Formula & Symmetry & System & Functional & Result \\
\hline
GaAlS$_{3}$ & R32, rhombohedral & substitutional P impurity at the S site (P$_\text{S}$) (site 1 of 2), 1 in 24 & GGA-PBEsol & net spin moment of the cell 1 μB; largest spin moment on one atom 0.303 μB \\
Ta$_{2}$NbSi$_{2}$ (100) & P4/mbm, tetragonal & 10.0 Å film & PET-OMAD-S (machine-learned potential) & surface energy 2.68 J/m² \\
Au$_{3}$Ag$_{2}$In$_{4}$ (11$\bar{2}$0) & P3m1, trigonal & 9.0 Å film & GGA-PBEsol & calculated band gap 0.00 eV \\
Ca$_{2}$Pd$_{2}$Bi & P4/mbm, tetragonal & - & r2SCAN meta-GGA & density of states within about 0.2 eV of the Fermi level 0.391 states/eV per atom \\